{"compound": "tetragonal NbAl3", "space_group": "I4/mmm, #139", "system": "substitutional calcium impurity at the aluminum site (Ca(Al)), lowest-energy inequivalent site", "method": "r²SCAN", "Bader charge on Ca [e]": 1.06, "atomic magnetic moment of calcium [Bohr magnetons]": 0, "relaxation volume ΔV_rel [Å^3]": 13.5, "minimum Ca-Nb distance [angstrom]": 2.85, "minimum Ca-Al distance [angstrom]": 2.93}